Simulation summary

BaIr₂B₂ (space group I4/mmm) | PBEsol | density of states within about 0.2 eV of the Fermi level 0.254 states/eV per atom
Th₄N₂Sb₂SO (space group C222) | r2SCAN | calculated smallest direct gap 0.582 eV
ZrS₃ (space group P2₁/m), under uniaxial strain of -0.75% in the [001] direction | HSE06+D3 | calculated band gap 1.99 eV; vs experiment: unstrained ZrS3 (monoclinic, P21/m): optical gap = 2.17 eV (single crystal, optical transmission)
SnTiSe₄ (space group P4̄2c) | r2SCAN | energy of formation -0.69 eV/atom